1. cleavage of the Si-C bond of SiF3-C6H5 by water in aqueous solution, with SiF3-C6H5 as a cluster model of a low-k film as made or after a plasma, associative pathway in pure water, 3 extra explicit H2O: ωB97M-V/C-PCM//B3LYP-D4 (remark: this method missed its lab check) ΔG‡(25 °C, largest rise from reactants or any earlier minimum) 128.1 kJ mol⁻¹, log10(k_Eyring/s⁻¹) per bond at 25 °C in pure water -9.7
2. m-HfO2, Os_Hf, charge +3, spin 1/2, about C1 symmetry, nucleus: O with 1 Os at 1.94 Å and 3 Hf at 2.27 to 2.43 Å, 1.94 Å from the atom with the most spin: DD-PBE0 on HSE06 geometries ¹⁷O hyperfine coupling (Axx + Ayy + Azz)/3 -5.70 MHz, anisotropic part b of the ¹⁷O hyperfine interaction (A∥ = a_iso + 2b) -15.7 MHz, electric quadrupole interaction constant eQV_zz/h of O-17 -6.75 MHz, Voronoi spin population of the atom 0.079 electrons
3. scission of surface-bound Ru(CH3)F4 into surface-bound RuF4 and CH3 on the Al/Ru termination of RuAl(110): optB88-vdW//rev-vdW-DF2 (remark: the same calculation in rev-vdW-DF2 missed its lab check; the barrier may be far too high, as the top wasn't joined to the reactant; no saddle, as the path falls straight to the products) energy barrier of the proposed pathway from the adsorbed reactant 0.65 eV
4. single Mo adatom on the Al_0.75Si_0.25 top layer of Al(111): transition-state theory on PBEsol with r2SCAN+rVV10's prefactor (remark: not checked against measurements; the adatom is metastable, as it's lower once it enters or rearranges the surface; the added element's arrangement is assumed; the prefactor is assumed, and may be tenfold off) rate per path of the adatom exchange mechanism with a surface-layer atom at 25 °C 1.4e+10 s⁻¹, rate per path of the adatom exchange mechanism with a surface-layer atom at 100 °C 5.2e+10 s⁻¹, rate per path of the adatom exchange mechanism with a surface-layer atom at 250 °C 2.3e+11 s⁻¹
5. a-In-Zn-O (cation ratio In:Zn = 1:1), O atom (bonded to 4 In; 3.99 Å from the defect) at interstitial H (charge +1; as a hydroxyl; nearest metals Zn at 2.2 Å, In at 2.6 Å, In at 2.7 Å, In at 2.7 Å and In at 2.9 Å): HSE06 on r2SCAN geometries (remark: such values missed their lab check; a learned potential made the glass) ¹⁷O QCC (C_Q) 3.16 MHz
6. hexagonal La2O3 (P-3m1), Sb_La, charge +1, spin 1/2, about C3v symmetry, nucleus: La with 7 O at 2.34 to 2.66 Å, 3.65 Å from the atom with the most spin, mean of 3 alike: HSE06 (remark: this charge is never the stable one) Voronoi spin population of the atom 0.002 electrons
7. Hf (P63/mmc), Li hopping between interstitial positions: r²SCAN m_Li, lowest-energy state 0 μ_B, defect relaxation volume in the ground state 13.4 Å3, d_min(Li-Hf) in the lowest-energy configuration 2.28 Å
8. gaseous YOF, name: fluorooxoyttrium: binary-encounter-Bethe (BEB) theory on G0W0 levels//ωB97X-D3(BJ) (remark: not checked against measurements) maximum total ionisation cross section by electron impact 8.53 Å², electron energy at the ionization cross section maximum 85 eV
9. OH-terminated SiO2(101) (α-cristobalite, single silanols, 4.9 OH nm⁻²), etch step (*O)3SiF + HF(g) → (*O)2SiF2 + *OH (HF breaking the Si-O back bond; biaxially strained by -4%), 1.50 nm² supercell: transition-state theory on HSE06-D3(BJ)//r2SCAN+rVV10 with a CCSD(T) cluster correction (remark: r2SCAN+rVV10 missed its lab check on barriers) log10(r/s⁻¹) for barrier crossing per vacant site from the gas at 1 Torr and 25 °C -17.9, log10(r/s⁻¹) for barrier crossing per vacant site from the gas at 1 Torr and 250 °C -9.2, log10(r/s⁻¹) for barrier crossing per vacant site from the gas at 1 Torr and 600 °C -4.5, log₁₀ of the surface reaction rate constant k (s⁻¹) from the adsorbed state at 25 °C -17.9, log₁₀ of the surface reaction rate constant k (s⁻¹) from the adsorbed state at 250 °C -4.9, log₁₀ of the surface reaction rate constant k (s⁻¹) from the adsorbed state at 600 °C 2.0
10. wurtzite GaN (P63mc), Sn on Ga's site next to a vacancy of Ga, charge +1, spin 3/2, about Cs symmetry, nucleus: Ga with 4 N at 1.93 to 1.95 Å, 1.93 Å from the atom with the most spin, mean of 2 alike, the higher in isotropic coupling's size of 2 such: PBEsol on HSE06 geometries (remark: the ground state is unsure; the isotropic part lacks core polarization) ⁶⁹Ga isotropic hyperfine coupling -30.2 MHz, ⁶⁹Ga anisotropic hyperfine parameter b (A∥ = a + 2b) -0.55 MHz
11. combined attack of HF and H3O⁺ on a SiF3-NHCH3 cluster representing SiCN with Si–N bond rupture in aqueous medium, 3 additional explicit water molecules, 1 M preassociated etchant, associative pathway: PBE0-D3(BJ)/SMD//B3LYP-D4 (remark: this method missed its lab check; the change with temperature is unreliable; ωB97M-V's Si-N barriers are far below those from measured etch rates) log10 of the reaction rate per bond in 1/s from the Eyring equation at 80 °C with the preassociated etchant complex at 1 M 1.6
12. zinc-blende SZn, Co_i: HSE06 (remark: a lower state may be missing; less sure for a partly filled d or f shell; the host's gap may be too narrow; this method missed its lab check) double donor level (+/2+) above Ev 0.87 eV, double donor level (+/2+) below Ec 2.50 eV, donor level (0/+) above Ev 3.27 eV, donor level (0/+) below Ec 0.11 eV